[DFT (LDA)] C15 NbCo2 (Fd-3m, No. 227): density of states within about 0.2 eV of the Fermi energy = 1.521 states/eV per atom
[OFR2] Cu2Sb-type manganese aluminum germanide (P4/nmm, No. 129), under biaxial strain of +2% in the (110) plane: density of states within about 0.2 eV of the Fermi energy = 0.355 states/eV per atom, spin polarization near EF = 35.43 %, highest spin moment of any atom = 2.337 μ_B [measured: unstrained MnAlGe (Cu2Sb type, P4/nmm): ordered moment 1.7 μB (for Mn, M(I) site)]